Calculated properties

Compound; Case; Functional; Remark; Reaction energy of ligand uptake [eV]
(001)-oriented SnF4 surface; reaction Sn* + F* + Hhfac(g) → Sn(hfac)* + HF(g) at a top Sn atom (originally bonded to 6 F), 1.65 nm² cell; HSE06-D3(BJ)//r2SCAN+rVV10; not checked against measurements; 0.16
fluorinated wurtzite ZnO (10-10) surface with an F coverage of 11.9 nm⁻²; reaction Zn* + F* + Sn(acac)2(g) → Zn(acac)* + SnF(acac)(g) at a top Zn atom (originally bonded to 4 F and 1 O), 1.34 nm² cell; r2SCAN+rVV10; "not checked against measurements; the surface is metastable, as it has a lower form"; -1.03
bare bixbyite In2O3(111); reaction In(Me2amd)2* + H(Me2amd)(g) → In(Me2amd)3* + H* (on O) (Me2amd = N,N'-dimethylacetamidinate) at a top In atom (originally bonded to 5 O), 1.78 nm² cell; r2SCAN+rVV10; "not checked against measurements; a state may be metastable"; -1.34
(10-14)-oriented MgCl2 surface; reaction MgBr* + Cl* + HBr(g) → MgBr2* + HCl(g) at a top Mg atom (originally bonded to 5 Cl), 1.56 nm² cell; rev-vdW-DF2//r2SCAN+rVV10; not checked against measurements; 0.02
a-Al2O3 with 7.2 F/nm²; reaction Al(acac)2* + F* + Hacac(g) → Al(acac)3* + HF(g) at a top Al atom (originally bonded to 2 O and 2 F), 1.11 nm² cell; r2SCAN+rVV10; "not checked against measurements; a state may be metastable; crowded by its periodic images; one patch of a glass that a learned potential made; the surface is metastable, as it has a lower form"; 0.58
GaF3(01-12) carrying one additional GaF3 formula unit; reaction Ga(acac)2* + F* + Sn(acac)2(g) → Ga(acac)3* + SnF(acac)(g) at the added Ga atom (originally bonded to 6 F), 2.01 nm² cell; rev-vdW-DF2//r2SCAN+rVV10; "not checked against measurements; a state may be metastable; crowded by its periodic images"; 0.39
fluorinated (010)-oriented beta-phase Ga2O3, fluorine areal density 11.6×10¹⁴ cm⁻²; reaction Ga(CH3)* + F* + CH4(g) → Ga(CH3)2* + HF(g) at a top Ga atom (originally bonded to 3 F and 2 O), 1.37 nm² cell; r2SCAN+rVV10; "not checked against measurements; a state may be metastable; the surface is metastable, as it has a lower form"; 2.32
chlorinated m-HfO2(-111) with 9.2 Cl/nm²; reaction Hf(tfac)* + Cl* + Htfac(g) → Hf(tfac)2* + HCl(g) (tfac = trifluoroacetylacetonate) at a top Hf atom (originally bonded to 4 O and 3 Cl), 1.31 nm² cell; rev-vdW-DF2//r2SCAN+rVV10; "not checked against measurements; includes the strain of a crowded layer; may include a rearrangement of the surface"; -0.26
α-AlF3(01-12) at the pentacoordinated surface site; reaction Al* + F* + C2H6(g) → Al(C2H5)* + HF(g) at a top Al atom (originally bonded to 5 F), 1.92 nm² cell; rev-vdW-DF2//r2SCAN+rVV10; "not checked against measurements; a state may be metastable"; 2.52
amorphous HfF4; reaction HfCl* + F* + HCl(g) → HfCl2* + HF(g) at a top Hf atom (originally bonded to 6 F), 1.39 nm² cell; r2SCAN+rVV10; "not checked against measurements; one site of one small amorphous model"; 0.25
fluorinated monoclinic ZrO2(-111), with 18.0 F per nm²; reaction Zr(OCH3)* + F* + Si(CH3)3(OCH3)(g) → Zr(OCH3)2* + SiF(CH3)3(g) at a top Zr atom (originally bonded to already come out onto the surface, 6.4 Å from its site, and has 6 F), in a rebuilt form of the surface, 1.33 nm² cell; rev-vdW-DF2//r2SCAN+rVV10; "not checked against measurements; includes a rearrangement of the surface; the surface has many rebuilt forms, and lower ones may exist; the surface is metastable, as it has a lower form"; -0.53
LaF3(0001); reaction La* + F* + H2(g) → LaH* + HF(g) at a top La atom (originally bonded to 9 F), 1.33 nm² cell; rev-vdW-DF2//r2SCAN+rVV10; not checked against measurements; 2.15
amorphous SiO2 containing 1.4 free OH per nm²; reaction Si* + CH3SH(g) → Si(SCH3)* + H* (on O) at a top Si atom (originally bonded to 4 O), 1.45 nm² cell; RPBE//r2SCAN+rVV10; "not checked against measurements; one patch of a glass that a learned potential made; the site is in a strained three-membered ring; the surface is metastable, as it has a lower form"; -0.20
(010)-oriented YF3 surface; reaction Y(acac)* + F* + Sn(acac)2(g) → Y(acac)2* + SnF(acac)(g) at a top Y atom (originally bonded to 8 F), 1.66 nm² cell; ωB97M-V//r2SCAN+rVV10; "not checked against measurements; a state may be metastable"; -0.22
(111)-oriented CaF2 surface; reaction Ca(acac)* + F* + Hacac(g) → Ca(acac)2* + HF(g) at a top Ca atom (originally bonded to 7 F), 1.52 nm² cell; HSE06-D3(BJ)//r2SCAN+rVV10; "not checked against measurements; crowded by its periodic images"; 0.28
surface-fluorinated bixbyite Y2O3(111) (F coverage: 3.1 atoms/nm²); reaction Y* + F* + CH4(g) → Y(CH3)* + HF(g) at a top Y atom (originally bonded to 3 O and 3 F), 1.94 nm² cell; RPBE//r2SCAN+rVV10; not checked against measurements; 3.09